Calculated properties

At the GGA-PBEsol level, Sb substituting for P in Sr3MgP [Pm-3m] (1 in 8) shows a density of states within about 0.4 eV of the Fermi level of 0.913 states/eV per atom.

At the GGA-PBEsol level, the neutral Pd_Al defect (12-fold site) in CaPd4Al6 [#187] (supercell of 33 atoms) shows a density of states within about 0.4 eV of the Fermi level of 0.384 states/eV per atom.

According to GGA-PBEsol, K2Sc2Bi2Se [#139] has a density of states within about 0.4 eV of the Fermi level of 0.330 states/eV per atom.

At the vdW-DF2 level, the Al_Co defect in Sc4IrCo2 [#166] (substituted fraction x = 1/8) shows a density of states within about 0.4 eV of the Fermi level of 0.650 states/eV per atom.

According to vdW-DF-cx, MgCu4Zn3 [#123] has a density of states within about 0.4 eV of the Fermi level of 0.252 states/eV per atom.

According to OFR2, the Hf_Ti defect (14-fold site) in Ti4Ru5Al [#123] (Hf doping level: 5%) has a density of states within about 0.4 eV of the Fermi level of 0.279 states/eV per atom.

According to HSE, the Pt_Ag defect in La2AgCu3Al4 [#115] (substituted fraction x = 1/4) has a density of states within about 0.4 eV of the Fermi level of 0.524 states/eV per atom.

At the HSE level, the Ge_Si defect (site 1 of 5) in VCo2NiSi5 [#156] (substituted fraction x = 1/20) shows a density of states within about 0.4 eV of the Fermi level of 0.178 states/eV per atom.